First-principles data

r²SCAN+rVV10 gives polar orthorhombic (Pca21) HfO2 with Ho on 12.5% of the cation sites and compensating vacancies on 3.12% of the O sites (stress-free, one quasi-random Hf28Ho4O62 cell) a mean Z* of Ho of 3.93 e, a mean Z* of Hf of 5.14 e and a mean Z* of O of -2.57 e.